First-principles data

Q: What does LDA give for wurtzite Al₀.₇₅Sc₀.₂₅N doped with Be on 18.8% of cation sites and charge-compensated by vacancies on 6.25% of the N sites (stress-free, one quasi-random Al27Sc12Be9N45 cell, single domain) (remark: not checked against measurements)?
A: The elastic stiffness C11 is 260 GPa, the elastic stiffness C12 is 137 GPa, the elastic stiffness C13 is 124 GPa, the elastic stiffness C33 is 161 GPa and the elastic stiffness C44 is 99 GPa.

Q: What does PBEsol on HSE06 geometries give for Fe on Si's site in Si2N2O (Cmc21) (charge 0, spin 2, about C1 symmetry, nucleus: Si with 1 O at 1.62 Å and 3 N at 1.72 to 1.73 Å, 3.14 Å from the atom with the most spin) (remark: the isotropic part lacks core polarization)?
A: The ²⁹Si a_iso is -4.01 MHz and the anisotropic ²⁹Si hyperfine constant b (A∥ = a + 2b) is -0.65 MHz.

Q: What does r2SCAN give for an O atom (bonded to 1 In and 3 Zn at 1.97 to 2.11 Å) in amorphous oxide of In and Zn in the atomic ratio 1:1 (defect-free, quenched sample 2) (remark: such values missed their lab check; a learned potential made the glass)?
A: The C_Q(¹⁷O) is -4.27 MHz and the quadrupole asymmetry parameter η is 0.49.

Q: What does HSE06 give for a Rh-for-Si substitution in β-N₄Si₃ (P6₃/m) (in its lowest form at each charge) (remark: the supercell may bias an open shell's anisotropy; not checked against measurements)?
A: The change in formation energy per unit tensile biaxial strain in the (001) plane for charge state -1 with the Fermi level at the valence band maximum is -161 meV/%, the dE_f/dε for uniaxial stress ∥ [100] (ε > 0 in tension, q = -1, E_F = E_VBM, min. over orientations) is -165 meV/% and the maximum strain derivative of the defect formation energy over orientations, uniaxial tension along [100], charge state -1, Fermi level at the VBM is 21 meV/%.

Q: What does r2SCAN give for an In atom (bonded to 5 O; 3.63 Å from the defect) at an O vacancy (charge 0; the missing O was bonded to 4 In; nearest metals In at 1.7 Å, In at 1.9 Å, In at 2.4 Å, In at 2.7 Å and In at 3.5 Å) in non-crystalline In–Ga–Zn oxide with [In]:[Ga]:[Zn] = 4:1:1 (remark: such values missed their lab check, which had only other elements; a learned potential made the glass)?
A: The C_Q(¹¹⁵In) is 326 MHz and the quadrupole asymmetry parameter η is 0.33.

Task: estimate the DD-r2SCAN result for a Hf self-interstitial in baddeleyite-type HfO₂ (net spin 0 μB at charge +4 and 1 μB at charge +3) (remark: an unsure charge correction; such barriers missed their lab check, and real ones can be far lower).
Answer: Marcus barrier for conduction-band electron capture by the +4 charge state 1.14 eV

Task: estimate the HSE06 (partly with r2SCAN force constants) + T-matrix and Boltzmann transport result for a Ge-for-Ga substitution in beta-Ga₂O₃ (C2/m) (tetrahedral Ga site, charge +1, no free-carrier scattering, 1e20 defects/cm³, 300 K, relaxation-time approximation) (remark: the same calculation in r2SCAN missed its lab check on dopants that give free carriers; the defect's scattering is probably a little low).
Answer: frequency at which the cumulative κ_L reaches 50% of its total 2.2 THz and mean free path below which phonons carry 50% of the heat 76 nm

Task: estimate the DD-PBE0 on HSE06 geometries result for an interstitial F atom next to an O-for-N substitution in hexagonal GaN (charge +1, spin 1/2, about C1 symmetry, nucleus: O with 4 Ga at 1.94 to 2.14 Å, part of the defect, 3.91 Å from the atom with the most spin) (remark: this charge is never the stable one).
Answer: ¹⁷O hyperfine coupling (A_xx + A_yy + A_zz)/3 0.35 MHz, ¹⁷O dipolar hyperfine coupling T (A∥ = a_iso + 2T) -0.39 MHz, quadrupolar coupling constant χ of oxygen-17 -2.33 MHz and site spin magnetisation (Voronoi-cell integration) 0.001 electrons

Q: What does B3LYP-D4/C-PCM with no outer waters give for the [Fe(C₄H₅NO₂)(OH)(H₂O)₄]²⁺ complex in water (octahedral, sextet, ligand bound by 1 carbonyl O, protonated at amide N; ligand, in any protonation state: succinimidate)?
A: The length of the O–H bond to the most positive H atom is 0.972 angstrom, the vibrational zero-point energy is 535.0 kJ mol⁻¹ and the CN(Fe) is 6.

Task: estimate the ωB97M-V//ωB97X-D3(BJ) result for the gas-phase dissociation W(O)H2 → W(O)H + H (remark: not checked against measurements).
Answer: bond dissociation energy at 0 K 3.35 eV

Q: What does r2SCAN+SOC give for D019 Ir₃Mo (remark: not checked against measurements)?
A: The resistivity–mean free path product for transport along a, constant-λ approximation is 10.3 ×10⁻¹⁶ Ω m², the ρλ along the c axis at constant λ is 8.92 ×10⁻¹⁶ Ω m² and the directionally averaged resistivity–mean free path product, constant-λ approximation is 9.80 ×10⁻¹⁶ Ω m².

Q: What does ωB97M(2)//PBE0-D3(BJ) give for the gas-phase reaction Nb(NtBu)(NEt2)3 + H2 → Nb(NtBu)H(NEt2)2 + HNEt2 (remark: not checked against measurements)?
A: The reaction enthalpy at 298 K is 76.1 kJ mol⁻¹.

Q: What does r2SCAN give for an O atom (bonded to 3 Ga at 1.85 to 1.93 Å) in amorphous oxide of Ga and Zn in the atomic ratio 2:1 (defect-free, quenched sample 2) (remark: such values missed their lab check; a learned potential made the glass)?
A: The C_Q(¹⁷O) is 6.30 MHz and the quadrupole asymmetry parameter η is 0.27.

Q: What does ωB97X-D3(BJ) give for the gas-phase addition reaction of MoO₂Br₂ with SiH₄ giving MoH(O)(SiH₃O)Br₂?
A: The net charge on the Mo atom in reactant 1 by Hirshfeld partitioning is 0.83 e, the separation between the Si and H atoms of the second reactant's reacting bond is 1.48 angstrom, the MBO(Si–H) for the reacting bond in the second reactant is 0.96 and the Si Hirshfeld charge (reactant 2) is 0.29 e.

Task: estimate the ωB97M-V//ωB97X-D3(BJ) result for the gas-phase dissociation CHFClI → CFClI + H (remark: not checked against measurements).
Answer: bond dissociation energy at 0 K 4.06 eV

Task: estimate the HSE06 ΔSCF on r2SCAN geometries result for a Ga atom (neighbours O at 1.87, 1.90, 1.91, 1.98 and 1.99 Å; nearest metal Ga at 3.05 Å) in amorphous oxide of In and Ga in the atomic ratio 1:2 (defect-free, quenched sample 2) (remark: not checked against measurements; a learned potential made the glass).
Answer: Ga 2p core-level binding energy shift relative to the Ga average in the defect-free film 0.15 eV

Task: estimate the PBEsol + transition-state theory with r2SCAN vibrations result for Si₂Ta (P6₂22) (0.2 at.% excess Si) (remark: the same calculation in r2SCAN missed its lab check on diffusion in compounds; a lower path may exist).
Answer: E_a of Si net-transport diffusivity (not tracer) at 300 °C, ⊥ c 3.64 eV, log10 of the mass-transport (not tracer) diffusion coefficient of Si in cm²/s at 100 °C in the basal plane -49.7, log10 of the mass-transport (not tracer) diffusion coefficient of Si in cm²/s at 300 °C in the basal plane -32.5 and log10 of the mass-transport (not tracer) diffusion coefficient of Si in cm²/s at 400 °C in the basal plane -27.8

Q: What does RPBE//rev-vdW-DF2 give for BH₂F/Rh(211) (remark: the same calculation in rev-vdW-DF2 missed its lab check; some starts fell apart, so it may be short-lived)?
A: The ΔE_ads (negative for stable adsorption) is -1.56 eV and the formation energy w.r.t. BH₃(g) + HF(g) + H₂(g) is -2.87 eV.

Q: What does optB86b-vdW give for a van der Waals stack of 7 MoSe₂ sheets in the order AbA, BcB, CaC, AbA, BcB, CaC, AbA (sites lettered from the bottom, anions in capitals) (remark: not checked against measurements)?
A: The energy of the valence band top measured from the vacuum level above is -5.266 eV and the conduction-band minimum (CBM) measured from the upper-surface vacuum level is -4.482 eV.

Task: estimate the r2SCAN+rVV10//rev-vdW-DF2 result for Al(CH3)2 adsorbed on Al-terminated Al3Ti(110) (remark: the same calculation in rev-vdW-DF2 missed its lab check; some starts fell apart, so it may be short-lived).
Answer: ΔE_f (vs. Al(s), CH₄(g), H₂(g)) 0.50 eV

Task: estimate the r2SCAN result for an O atom (bonded to 2 Ga and 1 Zn; 2.96 Å from the defect) at an O vacancy holding one H (charge -1; as H on metal; the missing O was bonded to 1 Ga and 3 Zn; nearest metals Ga at 1.5 Å, Zn at 1.7 Å, Zn at 1.8 Å, Zn at 2.0 Å and Ga at 3.3 Å) in amorphous oxide of Ga and Zn in the atomic ratio 1:1 (remark: such values missed their lab check; a learned potential made the glass; metals trap two of the electrons, and in HSE06 such forms are almost never as stable as charge +1; the sign means little, as η is near 1).
Answer: C_Q(¹⁷O) 4.86 MHz and quadrupole asymmetry parameter η 0.92

Task: estimate the HISS + one-dimensional multiphonon theory with HSE06 coupling result for a P vacancy in ZB InP (net spin 1 μB at charge 0 and 0 μB at charge -1) (remark: one charge is never the lowest (negative U); from an extrapolated curve; other routes probably dominate; such values missed their lab check badly, and real capture can be far faster).
Answer: σ_p (direct multiphonon, 300 K, q = -1) 3.8e-21 cm²

Task: estimate the r2SCAN+rVV10 result for a free-standing (100) film of 4 cation layers cut from monoclinic (P21/c) Hf0.5Zr0.5O2 (Hf and Zr in alternate planes, bare) (remark: not checked against measurements).
Answer: avg. cation Bader charge, cation layer no. 1 from surface, avg. of both faces 2.57 e and avg. cation Bader charge, cation layer no. 2 from surface, avg. of both faces 2.65 e

Task: estimate the r2SCAN+rVV10 result for a substrate-free ZrO₂ film with a thickness of 8 cation layers, cut parallel to the (101) plane of the polar Pca21 crystal (polar axis c, 1×2 cell, with 3 × (F⁻ added on the positive face and O replaced by F on the negative face) per 74 Å² cell) (remark: not checked against measurements).
Answer: energy of the uncleaved crystal above the bulk monoclinic phase (space group P21/c) 34.8 meV per cation, difference in vacuum energy level, positively poled face minus negatively poled face 1.19 eV and ionisation energy change ΔIE from the bare film (bulk band-edge reference, two-face average) 0.38 eV

Task: estimate the PBE0-D3(BJ)/SMD//B3LYP-D4 result for the aqueous cleavage of the Si-N bond of Si(NH2)3-NHSiH3 (a cluster model of silicon nitride) by HF2⁻ (3 further explicit waters, etchant at 1 mol/L, associative path) (remark: this method missed its lab check; the change with temperature is unreliable; probably overstates the barrier, as another protonated group would leave first; ωB97M-V's Si-N barriers are far below those from measured etch rates).
Answer: log10 of the Eyring rate constant per bond (s⁻¹) at 80 °C and 1 M etchant 4.3

Q: What does PBEsol ΔSCF on r2SCAN+rVV10 geometries give for a surface Al atom (bonded to 5 O, and to F of the adsorbate; 1.9 Å below the adsorbate-free surface's top heavy atom) beside intact adsorbed TiF4 on amorphous Al2O3 with 7.2 OH per nm² (coverage 0.90 per nm²) (remark: its lab check passed, but had no case like this; one small patch, and a learned potential made the glass; the surface is metastable, as it has a lower form; partly dissociated, with a bond stretched by over 18%; its calibration, in a metal, may not carry over; a bond of the surface opens)?
A: The binding energy E_b of the aluminum 2p3/2 level with respect to the vacuum level of the surface without adsorbates (calibrated to one measured line) is 79.42 eV.

Task: estimate the optB88-vdW//r2SCAN+rVV10 result for the reaction [C4H9O3P]H* + MoO2Cl2 → [C4H9O3P]MoO2Cl* + HCl at a full inhibitor layer of butylphosphonic acid (bound by BuPO3H2 + OH* → PC4H10O3* + H2O; 3.4 per nm²) on a-SiO₂ slab with 4.1 surface OH per nm² (1.45 nm² cell) (remark: not checked against measurements; one patch of a glass that a learned potential made; the slab has a lower form).
Answer: transition-state level, with the zero of energy at the separated reactants -0.45 eV and activation energy from the adsorbed state 0.43 eV

Q: What does r2SCAN+rVV10 give for NaCl-type AlN with 8.33% B and 8.33% Lu substitution on the cation sublattice (stress-free, one quasi-random Al40B4Lu4N48 cell)?
A: The effective coordination number of Al is 5.6, the mean bond length around Al is 2.026 angstrom, the effective coordination number of Lu is 5.9, the mean bond length around Lu is 2.209 angstrom, the effective coordination number of B is 3.0 and the mean bond length around B is 1.491 angstrom.

Task: estimate the PBEsol result for randomly distributed Ta vacancies in NTa₂ (P-3m1) (6.1 per 100 lattice sites, or 9% of the Ta sites).
Answer: typical nearest-neighbor distance d(N–N) 3.01 angstrom, typical distance d(N–Ta) to the closest Ta atom 2.11 angstrom and typical nearest-neighbor distance d(Ta–Ta) 2.91 angstrom

Task: estimate the B2GP-PLYP-D3(BJ)//ωB97X-D3(BJ) result for the gas-phase dissociative electron attachment e⁻ + SnMe(NH2)3 → Sn(NH2)3⁻ + CH3 (remark: not checked against measurements).
Answer: 0 K thermochemical threshold energy 0.73 eV

Q: What does PBE0-D4//rev-vdW-DF2 give for solid Hf(C11H19O2)4 (C11H19O2 has SMILES CC(C)C(=O)C=C([O-])CC(C)(C)C) (molecular crystal, space group C2/c, 2 formula units per primitive cell) (remark: the same calculation in rev-vdW-DF2 missed its lab check on differences between like compounds; melting and decomposition are ignored; this method overstates metal-organics' vapor pressures, on average over tenfold; a very soft mode may overstate the entropy and pressure)?
A: The log10(p_vap/Pa) at 25 °C is -5.6, the log10(p_vap/Pa) at 200 °C is 4.6, the log10(p_vap/Pa) at 250 °C is 6.2, the log10(p_vap/Pa) at 300 °C is 7.6 and the solid–vapour equilibrium temperature at 1 Torr is 414 K.

Q: What does B3LYP-D4/C-PCM give for the intermediate in the aqueous cleavage of the Ge-O bond of Ge(OH)3-OSiH3 (a cluster model of SiGe's oxide) by OH⁻ (3 further explicit waters, etchant at 1 mol/L, associative path; at this point: adduct)?
A: The Ge-O bond distance (bond to the leaving group) is 1.893 angstrom.